Calculated properties

Within PBEsol (partly with r2SCAN force constants) + T-matrix and Boltzmann transport, the point defect Se_O in β-Ga2O3 (three-coordinated O site next to two octahedral Ga, defect charge +2, Se relaxed away from the ideal site, carrier scattering omitted, defect concentration 1×10²⁰ cm⁻³, average over directions) (remark: the same calculation in r2SCAN missed its lab check on dopants that give free carriers; the defect's scattering is probably a little low; probably a little high, from the phonon mesh) is found to have a decrease in the lattice contribution to the thermal conductivity at 300 K of 30 % and an excess thermal resistivity at 300 K of 26 m K/kW. Within HSE06 (partly with r2SCAN force constants) + T-matrix and Boltzmann transport, the point defect Ni_i in 4H-SiC (4H polytype, charge +1, 1 unpaired electron(s), no free-carrier scattering, 1×10²⁰ defects/cm³, direction-averaged) (remark: the same calculation in r2SCAN missed its lab check on dopants that give free carriers; the defect's scattering is probably a little low; leaves out scattering by the defect's spin or reorientation; rough, as its electronic state depends on the k-points) is found to have a decrease in the lattice contribution to the thermal conductivity at 300 K of 63 % and an excess thermal resistivity at 300 K of 3.6 m K/kW. The point defect Fe_Zr in monoclinic ZrO2 [P2_1/c] (orientation-averaged, defect charge -1, spin moment 5 μB, concentration 1·10²⁰ cm⁻³, neglecting scattering by free electrons and holes) was studied in r2SCAN + T-matrix and Boltzmann transport (remark: this method missed its lab check on dopants that give free carriers; the defect's scattering is probably a little low; leaves out scattering by the defect's spin or reorientation; the host's anharmonic force constants fit less well than usual), where its decrease in the lattice contribution to the thermal conductivity at 300 K equals 15 % and its excess thermal resistivity at 300 K equals 16 m K/kW. The point defect Ir_In in GaInZnO4 [R3m] (1 × 10²⁰ neutral defects per cm³, ordered configuration, averaged over crystal directions) was studied in r2SCAN + T-matrix and Boltzmann transport (remark: this method missed its lab check; the real, disordered material conducts heat much less well; probably a little high, from the phonon mesh), where its decrease in the lattice contribution to the thermal conductivity at 300 K equals 5.1 % and its excess thermal resistivity at 300 K equals 2.3 m K/kW. Within r2SCAN + T-matrix and Boltzmann transport, the point defect Fe_i in zinc-blende ZnSe (q = +1, S = 3/2, without phonon–carrier scattering, n_def = 1×10²⁰ cm⁻³) (remark: this method missed its lab check on dopants that give free carriers; the defect's scattering is probably a little low; leaves out scattering by the defect's spin or reorientation) is found to have a decrease in the lattice contribution to the thermal conductivity at 300 K of 27 % and an excess thermal resistivity at 300 K of 20 m K/kW. Within PBEsol (partly with r2SCAN force constants) + T-matrix and Boltzmann transport, H on N's site in beta-Si3N4 [P63/m] (2c (on the threefold axis) N site, charge -2, H relaxed off the site, like an interstitial beside a vacancy, no free-carrier scattering, 1e20 defects/cm³, averaged over directions) (remark: the same calculation in r2SCAN missed its lab check on dopants that give free carriers; the defect's scattering is probably a little low; this method makes the pure crystal's conductivity far too high; a defect's relative effect may be much too large; rough, as an atom is too loosely held to be harmonic) is found to have a decrease in the lattice contribution to the thermal conductivity at 300 K of 52 %. The point defect Pb_In in bixbyite In2O3 [Ia-3] (C2 site of the In sublattice, net charge +1, 1x10^20 defects per cm^3, ignoring scattering by free electrons and holes) was studied in r2SCAN + T-matrix and Boltzmann transport (remark: this method missed its lab check on dopants that give free carriers; the defect's scattering is probably a little low), where its decrease in the lattice contribution to the thermal conductivity at 300 K equals 8.2 % and its excess thermal resistivity at 300 K equals 6.7 m K/kW.